Simulation summary

| Compound | Case | Method | Remark | Result |
|---|---|---|---|---|
| (2×1) Si(100) with one hydrogen atom chemisorbed on each atom of the surface dimers | etch step (*Si)2(*SiH)SiF + HF(g) + H2O(g) → (*Si)(*SiH)SiF2 + *SiH + H2O(g) (HF breaking the Si-Si back bond, with H2O as the proton's relay; biaxially strained by -2%), 1.14 nm² cell | rev-vdW-DF2//r²SCAN+rVV10 | r2SCAN+rVV10 missed its lab check on barriers; a higher saddle may lie on the way; the saddle covers only a later part of the step | activation energy E_a with respect to the adsorbed reactant state 1.28 eV; ΔE_TS vs. isolated reactants 0.46 eV |
| the gas-phase dissociative ionization e⁻ + Ta(O)H(OiPr)2 → TaH(OiPr)2 + O⁺ + 2 e⁻ | - | PBE0-D3(BJ)//ωB97X-D3(BJ) | not checked against measurements; a ground state's spin is unsure | 0 K thermochemical limit for the reaction 22.06 eV |
| bare Ru(0001) | tricarbonyl(trimethylenemethane)ruthenium adsorbed on a full inhibitor layer of pentanenitrile (bound by BuCN → C5H8N* + ½ H2; 2.5 per nm²), less one molecule per cell,, 1.57 nm² cell, gas at 10 Pa | transition-state theory on optB88-vdW//r²SCAN+rVV10 | not checked against measurements; with estimated vibrations | log10 θ_eq of the intact molecule at 250 °C, neglecting reactions 0.0 |
| a-HfO₂ with a surface OH coverage of 6.7 per nm² | reaction O-[C4H12NSi]* + Hf(NEtMe)4 → O-Hf(NEtMe)3* + [C4H12NSi]NEtMe (Hf(NEtMe)4 = tetrakis(ethylmethylamido)hafnium) at a full inhibitor layer of bis(dimethylamino)dimethylsilane (bound by SiMe2(NMe2)2 + H* → SiC4H12N* + C2H7N; 1.7 per nm²), 1.19 nm² cell | HSE06-D3(BJ)//r²SCAN+rVV10 | not checked against measurements; a higher saddle may lie on the way; from a constrained structure, not a true saddle; one patch of a glass that a learned potential made; other bonds change too; the true top may be higher | saddle-point energy relative to the isolated reactants 0.96 eV; reaction barrier from the adsorbed state 2.10 eV |